When Hf6In2N (space group Fm-3m) is calculated with PBEsol, the polycrystalline Poisson's ratio ν (Hill average) is 0.346, the longitudinal acoustic velocity (polycrystalline average) is 3.968 km s⁻¹, the polycrystalline transverse sound velocity is 1.923 km s⁻¹ and the Debye characteristic temperature from elastic data is 241.3 K.
When orthorhombic Al4 As4 Ga1 P1 (space group #44) is calculated with LDA, the calculated bandgap is 1.4 eV.
When Cl substituting for O in LaNiO2 (space group P4/mmm) (1 in 16) is calculated with PBEsol, the ΔE_sub is 3.3 eV.
When monoclinic ordered In0.625Ga0.375S (space group #8) is calculated with rev-vdW-DF2, the effective mass of electrons is 0.15 m₀.
We ran r²SCAN on the (100) monoclinic Mo4 Ta2 Ti1 W2 surface (space group #12) (12.8 Å film) and found that its surface energy σ is 3.3 J/m^2.
When Mo substituting for V in rutile VO2 (space group P42/mnm) (1 in 8) is calculated with MN15-L, the DOS within ~0.4 eV of E_F is 0.371 states/eV per atom, the spin polarization near the Fermi level is 99.99 %, the total spin moment per cell is 9 μB and the maximum spin magnetic moment on a single atom is 1.554 μB.
We ran r2SCAN+rVV10 on the neutral point defect v_Ga (site 1 of 3) in tetragonal Au3 Ga4 Ir1 La2 (space group #115) (30-atom cell) and found that its DOS within ~0.4 eV of E_F is 0.546 states/eV per atom.
When the (110) surface of MgWRh2 (space group P4/mmm) (10.1 Å film) is calculated with MS-PBEl, the DOS within ~0.2 eV of E_F is 0.610 states/eV per atom.
When a neutral Si-on-Ni antisite (site 2 of 3) in La2Ni4AgSi3 (space group P-4m2) (30-atom cell) is calculated with r²SCAN, the average outward displacement of the defect's nearest neighbors is 0.102 Å and the maximum displacement of a host atom from its unrelaxed position is 0.123 Å.
We ran DD-PBE0 on the neutral point defect v_S in orthorhombic Ga1 Ir1 S1 (space group #31) (24-atom cell) and found that its calculated largest gap near E_F is 0.444 eV and its calculated gap between the highest occupied and lowest unoccupied levels is 0.444 eV.
We ran PBEsol on the (100) orthorhombic Ag1 Nb1 Se3 surface (space group #63) (5.2 Å film) and found that its workfunction is 5.3 eV.
We ran r²SCAN on the point defect N_O in cubic Ca1 O4 Rh3 (space group #223) (1 in 16) and found that its a-axis lattice constant is 5.684 Å, its mean dopant–neighbour distance over the 3 closest atoms is 1.882 Å and its relative change in volume per atom is 0.073 %.
We ran r²SCAN on the (100) monoclinic ordered Cs0.2Rb0.8F surface (space group #12) (5.8 Å film) and found that its surface energy σ is 0.5 J/m^2.
We ran HSE06 on the (10-10) hexagonal Ba1 Cu2 Si1 surface (space group #194) (7.2 Å film) (remark: doubtful) and found that its DOS within ~0.2 eV of E_F is 0.231 states/eV per atom.
When Zr4InC2S (space group P-6m2) is calculated with vdW-DF-C09, the DOS within ~0.4 eV of E_F is 0.276 states/eV per atom.
When the neutral point defect H_i in monoclinic Ga3 In3 P1 Sb5 (space group #8) (36-atom cell) is calculated with LDA, the calculated gap between the highest occupied and lowest unoccupied levels is 0.000 eV.
When cubic I1 O1 Rb3 (space group #221) is calculated with DD-r2SCANH, the calculated largest gap near E_F is 3.239 eV and the calculated gap between the highest occupied and lowest unoccupied levels is 3.239 eV.
We ran HSE06 on a neutral Mn vacancy in Na2MnNiO4 (space group P2/m) (32-atom cell) and found that its calculated largest gap near E_F is 1.832 eV, its calculated gap between the highest occupied and lowest unoccupied levels is 1.832 eV, its total spin moment per cell is 13 μB and its maximum spin magnetic moment on a single atom is 3.001 μB.
We ran r²SCAN on a neutral Y-on-Ga antisite in Y4Ga2O (space group I4/mmm) (35-atom cell) and found that its average outward displacement of the defect's nearest neighbors is 0.191 Å and its maximum displacement of a host atom from its unrelaxed position is 0.373 Å.
We ran LDA on the neutral point defect v_Ge (site 1 of 5) in tetragonal ordered Sn0.1Ge0.9 (space group #119) (30-atom cell, Ge-rich) and found that its formation energy is 2.6 eV.
We ran r²SCAN on Pu2SbP (space group P4/mmm) and found that its net spin moment is 2.5 Bohr magnetons per atom.
We ran PBEsol on monoclinic Ba4 Cr1 Cu1 F12 (space group #12) and found that its formation energy is -3.3 eV per atom.
When the (010) surface of In2B2PAs3 (space group Cm) (3.7 Å film) is calculated with HSE06, the calculated bandgap is 1.9 eV.
We ran SevenNet-0 (machine-learned potential) on V5W4Ru (space group P4/mmm) and found that its K_0 is 233 GPa.